Calculated properties

CdZn4Se5 (space group R3m) | r2SCAN | field gradient Vzz (Cd): -0.64 ×10²¹ V/m² | field gradient's asymmetry (Cd): 0.00
CuC6N2H4SCl (space group Ima2) | r²SCAN+rVV10 | quadrupole coupling size (N): 2.37 MHz | highest NQR line (N): 2.32 MHz | field gradient Vzz (S): 22.2 ×10²¹ V/m² | field gradient's asymmetry (S): 0.46 | quadrupole coupling size (S): 37.2 MHz | highest NQR line (S): 19.2 MHz